DFT results

GGA-PBEsol run on AgBTe2 [C2/m] finished: B_0 = 41 GPa
GGA-PBEsol run on LaFeCo2 [R-3m] finished: B_0 = 105 GPa
PET-OMat-S (machine-learned potential) run on Ti2NiAg [P4mm] finished: B_0 = 120 GPa
r²SCAN run on CdInAsS [R3m] finished: B_0 = 58 GPa
PET-OMat-S (machine-learned potential) run on NaBeAs [P4/nmm] finished: B_0 = 44 GPa
HSE run on Ti2SiC [P4/mmm] finished: B_0 = 170 GPa
PET-OMAD-S (machine-learned potential) run on ordered MgSnSe1.5Te0.5 [Cm] finished: B_0 = 50 GPa
PET-MAD-S 1.6 (machine-learned potential) run on HgInAlTe4 [I-4] finished: B_0 = 27 GPa